DFT results

TaMoGeSi3 (Amm2), -0.75% biaxial strain in the (001) plane
functional: DFT-PBEsol
cell parameter a: 4.568 angstrom
b: 4.572 angstrom
c lattice constant: 8.080 angstrom
ρ: 8.537 g cm⁻³
mean nearest-neighbour (NN) spacing: 2.641 angstrom
smallest first-neighbour distance of molybdenum: 2.641 angstrom

PtNa4O4 (I4/m)
functional: MACE-MPA-0 (machine-learned potential)
V/N: 13.9 Å3/atom

In3GaSc2N6 (Cm)
functional: optB88-vdW
V/N: 12.2 Å3/atom

brucite-type H2CoO2
functional: hybrid DFT (HSE06)
maximum local spin moment: 2.742 μB

ZrHf3N4 (Imm2), -1% strain applied along the [010] axis
functional: DFT (r2SCAN)
calculated band gap Eg: 0.00 eV

CoNiB2 (Amm2), +3% biaxial strain in the (001) plane, other dimensions held
functional: PET-MAD-S 1.6 (machine-learned potential)
E(ε) − E(0): 22.14 meV/atom
average in-plane stress (σxx + σyy)/2 (tensile > 0): 14.38 GPa

NaSi (sodium monosilicide) (I41/acd)
functional: DFT-PBE
ρ: 1.320 g cm⁻³
mean nearest-neighbour (NN) spacing: 2.615 angstrom
cell parameter a: 8.503 angstrom
c lattice constant: 14.22 angstrom
average Si-site bond length (first coordination sphere): 2.140 angstrom

Ru2Cu3Al3 (P-6m2)
functional: DFT-PBE
V/N: 14.7 Å3/atom

AlTi3B (Pm-3m), -1.2% strain applied along the [110] axis
functional: DFT-PBE
density of electronic states g(E) within roughly 0.2 eV on either side of the Fermi level: 0.610 states/eV per atom
E(ε) − E(0): 1.601 meV/atom
σ (uniaxial, tension positive): -2.712 GPa

AlGa3As2P2 (P3m1)
functional: PET-MAD-S 1.6 (machine-learned potential)
formation enthalpy: -0.51 eV atom⁻¹

NaSbTe2 (R-3m), +3.6% strain applied along the [0001] axis
functional: CHGNet 0.3.0 (machine-learned potential)
V/N: 32.4 Å3/atom

MgHgSe2 (P3m1)
functional: DFT-PBE
calculated minimum vertical band gap: 0.423 eV